PBEsol gives Zr6N [P-31m] a cell volume per atom of 19.9 Å³ per atom.

PBEsol gives Y8FeGa2 [C2/m] a cell volume per atom of 25.1 Å³ per atom.

HSE06+D3(BJ) predicts that PdPtSn2S8 [P-1] has a cell volume per atom of 19.5 Å³ per atom.

PET-OMat-S+D3(BJ) (machine-learned potential) gives ZrSe2I2 [P-1] a cell volume per atom of 30.8 Å³ per atom.

SevenNet-0 (machine-learned potential) gives Ta4C2SbAs [P-6m2] a cell volume per atom of 15.2 Å³ per atom.

PET-MAD-S 1.6 (machine-learned potential) predicts that ordered Ga0.2Al0.8Sb [I-4m2] has a cell volume per atom of 29.4 Å³ per atom.

r2SCAN+D4 gives Li3PSe4 [I-42m] a cell volume per atom of 22.6 Å³ per atom.

r²SCAN predicts that BeCu3Se2Te2 [C2] has a cell volume per atom of 21.7 Å³ per atom.

HSE06 predicts that ordered In0.6Al0.3Ga0.1P [C2] has a cell volume per atom of 23.4 Å³ per atom.

HSE06 gives Zr2FePtSbAs [Cc] a cell volume per atom of 18.8 Å³ per atom.

r²SCAN gives ZrNbO4F [C2/m] a cell volume per atom of 17.4 Å³ per atom.

r²SCAN predicts that Rb2MgIBr3 [C2/m] has a cell volume per atom of 37.6 Å³ per atom.